DFT results

Formula  Case  Theory  Remark  Energy of the strained cell relative to the stress-free cell [meV per formula unit]  Average biaxial stress (+ tensile, − compressive) [GPa]
rutile TiO2  (001) film at -0.5% biaxial strain, space group P42/mnm  r2SCAN+rVV10  not checked against measurements  1.9  -2.0